## ZrAg₅Sb (zirconium silver antimonide) (P4/mmm, tetragonal)
r2SCAN+SOC results
heat of formation: 0.18 eV atom⁻¹

## BaAuSnGe2 (I4mm)
r2SCAN results
heat of formation: -0.49 eV atom⁻¹

## CsKSe (cesium potassium selenide) (P4/nmm, tetragonal)
MS-B86bl results
heat of formation: -1.09 eV atom⁻¹

## intermetallic V₃Mo₃Pd₂ (R32, rhombohedral)
PET-OMat-S (machine-learned potential) results
heat of formation: -0.03 eV atom⁻¹

## Sr2TeI2 (P-3m1)
r2SCAN+D3(BJ) results
heat of formation: -2.15 eV atom⁻¹

## Cu₂Sn₂As₃Sb (C2, monoclinic)
HSE06 results
remark: doubtful: it includes the strain energy of another functional's geometry
heat of formation: 0.01 eV atom⁻¹

## HgZnS2 (Pmn21)
r2SCAN+SOC results
heat of formation: -0.61 eV atom⁻¹

## Ti₂Pt₂GeSi (P4̄m2, tetragonal)
LDA results
remark: doubtful: it includes the strain energy of another functional's geometry
heat of formation: -0.93 eV atom⁻¹

## MoAlSi (molybdenum aluminum silicide) (Fdd2, orthorhombic)
PBEsol results
heat of formation: -0.44 eV atom⁻¹

## intermetallic IrIn₂ (Fm3̄m, cubic)
SCAN results
heat of formation: -0.27 eV atom⁻¹

## AlInGa₂S₄Se₂ (P1, triclinic)
r2SCAN results
heat of formation: -0.86 eV atom⁻¹

## intermetallic AgInGa (Ima2, orthorhombic)
HSE06 results
remark: doubtful: it includes the strain energy of another functional's geometry
heat of formation: 0.03 eV atom⁻¹